free-standing (101) slab of tetragonal (P42/nmc) Hf0.5Zr0.5O2 with 5 cation layers, cations ordered in alternating Hf and Zr planes, 4 HF added to each face of the 45 Å² surface cell, Miller indices for a 3.6 × 3.6 × 5.2 Å cell by r2SCAN+rVV10 (remark: not checked against measurements) → ΔE_bulk of the parent phase relative to the m-phase (P21/c) 94.9 meV per cation
polar o-phase (Pca21) HfO2 (001) film with 2 layers of metal ions and vacuum on both sides, polar c axis, 1 F⁻ adsorbed on the positive surface and 1 O replaced by F on the negative surface per 26 Å² cell, faces labeled by the as-cut polarization by LDA on r2SCAN+rVV10 geometries (remark: not checked against measurements) → ΔE_bulk of the parent phase relative to the m-phase (P21/c) 48.6 meV per cation
substrate-free ZrO2 film 6 cation layers thick, cut parallel to the (100) plane of the non-polar Pbcn crystal, indices in the a, b, c = 5.0, 5.6, 5.2 Å setting, adsorbate-free by r2SCAN on r2SCAN+rVV10 geometries (remark: not checked against measurements) → ΔE_bulk of the parent phase relative to the m-phase (P21/c) 125.9 meV per cation